Computed values

crystal & symmetry & case & theory & remark & a_iso(²⁷Al) [MHz] & b(²⁷Al) = (A_∥ − A_iso)/2 [MHz] \\
\hline
wurtzite AlN & P63mc & Hf on Al's site next to Zn on Al's site, charge +1, spin 1/2, about Cs symmetry, nucleus: Al with 4 N at 1.89 to 1.90 Å, 2.89 Å from the atom with the most spin & PBEsol on HSE06 geometries & the isotropic part lacks core polarization & 4.06 & 0.35 \\